pristine (100) surface of TiN, reaction RuO4 → RuO3* + O* at a full inhibitor layer of pyrrole (bound by pyrrole → C4H4N* + ½ H2; 3.9 per nm²), less one molecule per cell,, 1.78 nm² cell, gas at 10 Pa; transition-state theory on optB88-vdW//r2SCAN+rVV10 (remark: not checked against measurements; an unconfirmed saddle; other bonds change too; the inhibitors move aside, over an unknown barrier; with estimated vibrations); log10(k_−1/s⁻¹) for the reverse step at 250 °C: -7.9